bare W(110) slab, HfCl4 adsorbed on a full inhibitor layer of C6H6 (bound by C6H6 → C6H5* + ½ H2; 2.7 per nm²), A = 1.48 nm² per cell by transition-state theory on optB88-vdW//r2SCAN+rVV10 (remark: not checked against measurements; with estimated vibrations) => molecular desorption activation energy from the local Arrhenius slope at 250 °C 0.58 eV, log10 of the molecular desorption rate constant in s⁻¹ at 150 °C 10.9, log10 of the molecular desorption rate constant in s⁻¹ at 250 °C 12.2
gas-phase ligand exchange Ni(CH2CHCH2)Cp + SiH3N(CH3)2 → Ni(N(CH3)2)Cp + SiH3CH2CHCH2 by ωB97X-D3(BJ) (remark: spin-contaminated) => transition-state entropy at 298 K and 1 bar (relative to the separated reactants, singlet path) -175.2 J/(mol K), zero-point contribution to the transition-state enthalpy (relative to the separated reactants, singlet path) -0.8 kJ/mol